Simulation summary

Q: What does r2SCAN+rVV10 give for substitutional hafnium on the scandium site in wolframite-type ScTaO4 (1 of 4 replaced)?
A: The substitutional energy is 1.9 eV.